{"formula": "amorphous indium-zinc oxide (1:3 In:Zn)", "case": "O atom (neighbours Zn at 1.84 Å (which has 3 O), Zn at 1.92 Å (4 O), Zn at 2.01 Å (4 O), Zn at 2.12 Å (5 O); 2.83 Å from the defect) at an O vacancy (charge +2; the missing O was bonded to 2 In and 1 Zn; nearest metals In at 2.3 Å, Zn at 2.3 Å, In at 2.7 Å, Zn at 2.8 Å and Zn at 2.9 Å)", "xc": "r²SCAN with a full core hole", "remark": "such values missed their lab check; a learned potential made the glass", "shift in the O K-edge absorption threshold with respect to the same atom without the defect [eV]": -0.63, "O K-edge XAS centroid shift vs. the same atom in the defect-free structure [eV]": -0.25}
{"formula": "gaseous SiF3O⁺", "case": "triplet, cation of: trifluorosiloxy radical", "xc": "ωB97X-D3(BJ)", "ZPE correction [eV]": 0.303, "lowest harmonic frequency [1/cm]": 165, "highest ν_harm [1/cm]": 1147}
{"formula": "a-InGaZnO₄ at a low density of 5.53 g/cm³", "case": "O atom (bonded to 2 Ga and 1 Zn; 2.87 Å from the defect) at an O vacancy holding one H (charge -1; as H on metal; the missing O was bonded to 1 In and 2 Ga; nearest metals Ga at 1.6 Å, In at 2.3 Å, Ga at 2.6 Å, Zn at 3.5 Å and Ga at 3.5 Å)", "xc": "DFT-r2SCAN", "remark": "such values missed their lab check; a learned potential made the glass; metals trap two of the electrons, and in HSE06 such forms are almost never as stable as charge +1; includes a lasting rearrangement of the glass", "¹⁷O quadrupole coupling constant (C_Q) [MHz]": 5.27, "asymmetry parameter of the nuclear quadrupole interaction": 0.29}
{"formula": "aqueous conversion of [Sr(H2O)9]²⁺ (tricapped trigonal prismatic, singlet) to [Sr(H2O)8]²⁺ (square antiprismatic, singlet)", "case": "H₂O(l) used to balance the equation", "xc": "PBE0-D3(BJ)/SMD//B3LYP-D4 with no outer waters", "remark": "not checked against measurements", "Gibbs energy change under standard-state conditions at 25 °C [kJ/mol]": -2.7}
{"formula": "otherwise H-terminated Si(110)", "case": "reaction Si3H8(g) → SiH(SiH3)2* + H* (dissociative adsorption) at two top atoms that surface each other across a trough (bare Si and bare Si), 1.25 nm² surface cell", "xc": "r²SCAN+rVV10", "remark": "this method missed its lab check on barriers; the saddle may be that of another motion", "activation energy with respect to the adsorbed reactant [eV]": 0.02, "ETS relative to separated reactants [eV]": -0.32, "reverse barrier height Eb,rev [eV]": 2.26, "overall barrier height, largest energy difference between any state and a later, higher one [eV]": 0.02}
{"formula": "unsupported (001) nanosheet comprising 6 cationic layers of t-Hf₀.₅Zr₀.₅O₂ (P42/nmc)", "case": "3 H₂O adsorbed on each side of the slab per 26 Å² cell, Hf and Zr on alternating planes, indexed to a 3.6 × 3.6 × 5.2 Å bulk cell", "xc": "r²SCAN+rVV10", "remark": "not checked against measurements; the film left that phase as it relaxed, and what it became depends on the search", "bond length averaged over cation layer 1 as counted from each of the two surfaces [Å]": 2.139, "bond length averaged over cation layer 2 as counted from each of the two surfaces [Å]": 2.140, "bond length averaged over cation layer 3 as counted from each of the two surfaces [Å]": 2.133}
{"formula": "wurtzite aluminum nitride", "sg": "No. 186", "case": "W replacing Al (WAl)", "xc": "DFT-HSE06", "emission FWHM at 300 K for electron capture in charge state +2 [eV]": 0.69}
{"formula": "H₂(ads) on CoSi(100) with Co/Si termination", "xc": "RPBE//rev-vdW-DF2", "remark": "the same calculation in rev-vdW-DF2 missed its lab check on binding energies", "Gibbs adsorption energy within the harmonic approximation at 200 °C and 10 Pa [eV]": 0.57, "Gibbs adsorption energy within the harmonic approximation at 300 °C and 10 Pa [eV]": 0.77, "Gibbs adsorption energy within the harmonic approximation at 400 °C and 10 Pa [eV]": 0.97}